Simulation summary

| compound | symmetry | system | method | remark | result |
|---|---|---|---|---|---|
| Ca6MoO8 | Fm-3m | neutral point defect v_O (6-fold site), supercell size: 30 atoms, reference: pure elements | r²SCAN | - | formation energy 7.13 eV |
| ScHf5N6 | C2/m | neutral Hf vacancy (site 1 of 3), 36-atom cell | r²SCAN | - | mean outward shift of the defect site's first shell of neighbours 0.095 Å; largest shift of a host atom 0.121 Å |
| Ti4Pt3NiGe4 | R3m | neutral point defect v_Ge (site 2 of 4), supercell size: 36 atoms | r2SCAN+rVV10 | - | net spin moment of the cell 1.998 μB; largest spin moment on one atom 0.258 μB |
| Nb8RuAl3C4 | Imm2 | - | rev-vdW-DF2 | doubtful: it includes the strain energy of another functional's geometry | formation energy -0.53 eV per atom |
| ZrTiPdIn | P4mm | (110) facet, 6.4 Å thin film | rev-vdW-DF2 | - | density of states within about 0.2 eV of the Fermi level 0.880 states/eV per atom |
| PtNi4Cu4 | I4/mmm | (100) facet, 7.6 Å thin film | PBEsol+DMFT | - | largest lasting moment of a d shell in the paramagnet 0.671 μB; largest instantaneous moment of a d shell 1.027 μB; mass enhancement of the quasiparticles 2.762 |
| ThOI2 | R3m | - | HSE06+D3(BJ) | - | computed widest gap near the Fermi level 2.300 eV; computed gap between filled and empty levels 2.300 eV |
| MgCd4SeTe4 | Cm | (010) facet, 9.1 Å thin film | TM | doubtful: it includes the strain energy of another functional's geometry | surface energy 0.31 J/m² |
| Fe6ZnInN2 | Fm-3m | neutral point defect v_In, supercell size: 40 atoms, reference: pure elements | HSE | doubtful: it includes the strain energy of another functional's geometry | formation energy 0.69 eV |
| Hf2Zr4CN5 | Pmmm | neutral point defect v_Zr (site 1 of 3), supercell size: 48 atoms, reference: pure elements | rev-vdW-DF2 | doubtful: it includes the strain energy of another functional's geometry | formation energy 4.54 eV |
| PtGeS | Pca21 | (010) facet, 11.8 Å thin film | r²SCAN | - | computed band gap 1.02 eV |
| Ba2Ga3Si | Fmmm | neutral point defect v_Ga (site 1 of 2), supercell size: 24 atoms | r²SCAN | - | density of states within about 0.4 eV of the Fermi level 0.516 states/eV per atom |